Simulation summary

1. OsSbP (Pmn21): vdW-DF3-opt2 formation enthalpy -0.21 eV atom⁻¹